We ran DFT-r2SCAN on the Nb-In pair (Nb_Hf–In_Hf) in m-HfO2 (most stable geometry for each charge state) (remark: the supercell may bias an open shell's anisotropy; not checked against measurements) and found that its slope of the formation energy with tensile biaxial strain in the (001) plane (charge -1, Fermi level at the valence band top) is -38 meV/% and its slope of the formation energy with tensile strain under uniaxial stress along [100] (charge -1, Fermi level at the valence band top) is -49 meV/%.

We ran DFT-HSE06 on the N-C pair (N_O–C_O) in α-quartz SiO2 (P3221) (most stable geometry for each charge state) (remark: the supercell may bias an open shell's anisotropy; depends on the cell's size; not checked against measurements) and found that its slope of the formation energy with tensile biaxial strain in the (001) plane (charge 0) is 110 meV/%, its slope of the formation energy with tensile strain under uniaxial stress along [100] (charge 0, minimum over orientations) is -24 meV/% and its slope of the formation energy with tensile strain under uniaxial stress along [100] (charge 0, maximum over orientations) is 133 meV/%.

When substitutional Co on the Sn site in rutile SnO2 (most stable geometry for each charge state) is calculated with DFT-HSE06 (remark: the supercell may bias an open shell's anisotropy; not checked against measurements), the slope of the formation energy with tensile biaxial strain in the (001) plane (charge -1, Fermi level at the valence band top) is 52 meV/% and the slope of the formation energy with tensile strain under uniaxial stress along [100] (charge -1, Fermi level at the valence band top) is 11 meV/%.